Calculated properties

Task: estimate the DFT (r2SCAN) result for tetragonal Ni$_4$Ta$_3$W$_2$ [P4/mmm].
Answer: heat of formation -0.24 eV atom⁻¹

Q: What does DFT-PBEsol give for LiNbO3-type FeO$_3$Sc [R3c]?
A: The heat of formation is -2.42 eV atom⁻¹.

Task: estimate the r²SCAN+rVV10 result for wurtzite TeZn.
Answer: heat of formation -0.53 eV atom⁻¹
Measurements on TeZn (zincblende, F-43m) find a formation enthalpy of -119.2 kJ/mol (298 K).

Q: What does DFT (r2SCAN) give for Ag9Zr3O16 [P-4]?
A: The heat of formation is -1.19 eV atom⁻¹.

Task: estimate the r²SCAN+U result for pyrochlore In$_2$O$_7$Pt$_2$.
Answer: heat of formation -1.39 eV atom⁻¹

Q: What does DFT (r2SCAN) give for malayaite (CaO$_5$SiSn)?
A: The heat of formation is -2.75 eV atom⁻¹.

Task: estimate the DFT (r2SCAN) result for trigonal IrPd$_3$Sb$_4$ [P-3m1].
Answer: heat of formation -0.38 eV atom⁻¹

Q: What does r²SCAN+rVV10 give for trigonal ordered CaSe$_{0.5}$S$_{0.5}$ [P3m1]?
A: The heat of formation is -2.38 eV atom⁻¹.